Calculated properties

At the isotropic Eliashberg theory in PBEsol level, Li5InB4 (space group P2/m) shows an isotropic Migdal–Eliashberg critical temperature of 1.5 K. According to PBEsol, Reuss's bound at 300 K, Y<sub>2</sub>PaCH<sub>4</sub> (space group R3m) has a PBEsol Reuss bulk modulus K<sub>R</sub> at room temperature of 104 GPa. According to r2SCAN meta-GGA, NaBe<sub>2</sub>(BO<sub>3</sub>)F<sub>2</sub> (space group P2<sub>1</sub>) has a calculated density of 2.51 g/cm³, a formation energy with respect to competing phases of 15 meV/atom and a cohesion energy of 5.77 eV/atom. At the r²SCAN+rVV10 level, K<sub>2</sub>Ga<sub>2</sub>Sb<sub>2</sub>O<sub>7</sub> (space group P-3m1) shows a volume of 18 A^3/atom. At the r2SCAN meta-GGA level, HfAuAl (space group P6<sub>3</sub>mc) shows a volume of 18 A^3/atom. According to HSE06 hybrid DFT, SrSn<sub>2</sub>Se<sub>4</sub> (space group Ama2) has a calculated smallest direct band-gap energy E<sub>g</sub>,dir of 1.62 eV. At the r2SCAN meta-GGA level, LiPdH2 (space group P4/mmm) shows a volume of 8 A^3/atom. At the r2SCAN meta-GGA level, Cu<sub>2</sub>ZnGa (space group Pmmn) shows a calculated density of 8.52 g/cm³, a formation energy with respect to competing phases of 19 meV/atom, a cohesion energy of 3.12 eV/atom and a DOS at the Fermi level of 0.22 per eV per atom.